Interstitial Ru (Ru_i) diffusion in V2AlC (P63/mmc, hexagonal) was studied in PBEsol on r2SCAN geometries (remark: not checked against measurements), where its migration barrier (within the (001) plane) equals 0.41 eV, its upper bound on the migration barrier (in all three dimensions) equals 6.08 eV and its solution energy at the highest saddle (against bulk Ru) equals 3.48 eV.